Simulation summary

RhAsS (space group Pca21) by r²SCAN+rVV10 → ρ 7.18 g/cm3, E_hull (compound itself excluded from the hull) -183 meV per atom, energy of cohesion 4.75 eV per atom; vs expt.: RhAsS (pyrite-type derivative): density = 7.22 g/cm³ (298 K, X-ray density)